gas-phase dissociative electron attachment e⁻ + triaz → (CH3)2CHNN + NiPr⁻, parent molecule: the neutral radical of the 1,3-diisopropyltriazenido ligand | B2GP-PLYP-D3(BJ)//ωB97X-D3(BJ) (remark: not checked against measurements) | thermochemical reaction threshold ΔE(0 K): 1.28 eV
gas-phase ion-pair formation e⁻ + HfCp(NH2)2 → Hf(NH2)2⁺ + Cp⁻ + e⁻ | PBE0-D3(BJ)//ωB97X-D3(BJ) (remark: not checked against measurements) | thermochemical reaction threshold ΔE(0 K): 8.73 eV
reaction Sn(GeH3)Cl3(g) + e⁻ → Sn(GeH3)Cl2⁻(g) + Cl(g) | PBE0-D3(BJ)//ωB97X-D3(BJ) (remark: not checked against measurements) | thermochemical reaction threshold ΔE(0 K): 0.42 eV
gas-phase electron-impact dissociative ionization e + SiH(OH) → Si(OH)⁺ + H + 2e | ωB97M-V//ωB97X-D3(BJ) (remark: not checked against measurements) | thermochemical reaction threshold ΔE(0 K): 9.60 eV
gas-phase dissociative electron attachment e⁻ + PhNHMe → C6H6N (SMILES [NH]c1ccccc1) + CH3⁻, parent molecule: N-methylaniline | CCSD(T)//ωB97X-D3(BJ) (remark: not checked against measurements) | thermochemical reaction threshold ΔE(0 K): 3.01 eV
gas-phase dissociative electron attachment e⁻ + IrCp(CO)(PH3) → Ir(CO)(PH3)⁻ + Cp | r2SCAN-D4//ωB97X-D3(BJ) (remark: not checked against measurements) | thermochemical reaction threshold ΔE(0 K): 2.45 eV
gas-phase AlCl⁺ production via e⁻ + AlCl(NH2) → AlCl⁺ + NH2 + 2e⁻ | ωB97M-V//ωB97X-D3(BJ) (remark: not checked against measurements) | thermochemical reaction threshold ΔE(0 K): 11.58 eV
the gas-phase dissociative ionization e⁻ + CdI2 → CdI⁺ + I + 2 e⁻ | r2SCAN-D4//ωB97X-D3(BJ) (remark: not checked against measurements) | thermochemical reaction threshold ΔE(0 K): 11.07 eV